DFT results

Compound, Space group, Functional, Remark, K_0 [GPa], experimental value
Al4BNAs4, "R3m, No. 160", PET-OMat-S (machine-learned potential), -, 83, -
W2Al, "I4/mcm, No. 140", hybrid DFT (HSE06), -, 257, -
AuZnGa, "P-62m, No. 189", PET-OMat-S (machine-learned potential), -, 67, -
aluminum nitride (AlN), -, DFT (r2SCAN), -, 212, "bulk modulus 210 GPa (wurtzite, derived from measured elastic constants)"
PbSi6C7, "R3m, No. 160", PET-OMAD-S (machine-learned potential), -, 191, -
Cr7Al2, "P-3m1, No. 164", DFT (PBEsol), -, 226, -
Cd4SbAsCl2, I-4, DFT (PBEsol), -, 32, -
Ac4N2Te3, "C2/m, No. 12", DFT (r2SCAN), -, 40, -
Cd2Si2PSbAs2, "C2, No. 5", DFT (PBEsol), -, 66, -
Ti2CuAg3, "P-6m2, No. 187", EAM (force field), -, 116, -
TaW6, "R-3m, No. 166", DFT (PBEsol), -, 307, -
Ti2MoWGe4Si4, C222, DFT (PBEsol), -, 166, -
MgZrRuAu, "P4mm, No. 99", DFT (PBEsol), -, 126, -
ZrCu2SiGe, "Cmcm, No. 63", DFT (PBEsol), doubtful: it relaxed to a cell whose proportions differ from the given one's by over 8%, 148, -
Mg5CdPt4Au2, "I4/mmm, No. 139", PET-OMat-S (machine-learned potential), -, 110, -
Li2NaInCl6, "R3, No. 146", DFT (PBEsol), -, 27, -